Hf3NiRh2Ga2Al (#38) by r2SCAN → mean Bader basin volume (Hf) 13.6 Å³, mean Bader basin volume (Ni) 18.0 Å³, mean Bader basin volume (Rh) 22.7 Å³, mean Bader basin volume (Ga) 16.1 Å³, mean Bader basin volume (Al) 9.5 Å³